Calculations on monoclinic Rb2PoS3 [P2_1/c] with r²SCAN+rVV10 yield a mean net atomic charge of Rb from Bader analysis of 0.82 e, a mean net atomic charge of Po from Bader analysis of 1.29 e and a mean net atomic charge of S from Bader analysis of -0.97 e. With r²SCAN, we obtain for monoclinic intermetallic Cu7Ag [C2/m] a first-neighbor distance r(Cu–Cu) of 2.49 Å and a first-neighbor distance r(Ag–Ag) of 2.62 Å. Calculations on tetragonal intermetallic Sr2Au7Zn [P-4m2] with r²SCAN yield a formation energy per atom of -0.50 eV atom⁻¹. With r²SCAN, we obtain for L12 PaIr3 a modulus of rigidity of 138 GPa, a modulus of elasticity of 356 GPa, a lateral contraction ratio ν of 0.28, a ρ_calc of 20 g/cm^3, a bulk modulus B of 275 GPa and a universal anisotropy index A^U of 0.03. Calculations on hexagonal Rb3U3Ge2O13 [P-62c] with r²SCAN+U yield a convex hull distance ΔE_hull of 0.0 meV per atom and a ρ_calc of 6.19 g/cm^3. With r²SCAN+U, we obtain for Ba2MnNbO6 [C2/c] a net magnetization of 0.00 μ_B/atom. Calculations on Bi3OBr7 [P3m1] with r²SCAN+rVV10 shifted to the HSE06 gap yield an index of refraction at 589 nm for light polarized perpendicular to the c-axis of 2.50 and a real part of the refractive index for E ∥ c at 589 nm of 2.40. Calculations on triclinic C10H22O4SeSn2 [P-1] with r²SCAN+rVV10 yield a bulk modulus B of 12 GPa. Calculations on tetragonal intermetallic YSc5Zn4 [P4/mmm] with r²SCAN yield an electronic DOS at the Fermi energy of 0.90 per eV per atom. Calculations on monoclinic CrV2Te2Se4 [Pc] with r²SCAN+rVV10 yield a closest V–Se contact distance of 2.49 Å and a closest Cr–Te contact distance of 2.68 Å. Calculations on orthorhombic Pd2CuP (palladium copper phosphide) [Pnma] with r²SCAN yield an average QTAIM atomic volume of Pd of 15.6 Å³, an average QTAIM atomic volume of Cu of 11.7 Å³ and an average QTAIM atomic volume of P of 13.1 Å³. Calculations on monoclinic K2Ag2GeBr6 [C2/m] with r²SCAN+rVV10 yield an electron occupation of the 3p subshell per potassium atom of 6.0, a barycentre of the filled part of the K 3p band referenced to the valence band edge E_v of -13.13 eV, an electron occupation of the 4d subshell per silver atom of 9.9, a barycentre of the filled part of the Ag 4d band referenced to the valence band edge E_v of -2.96 eV, an electron occupation of the 4s subshell per germanium atom of 1.9 and a barycentre of the filled part of the Ge 4s band referenced to the valence band edge E_v of -6.40 eV.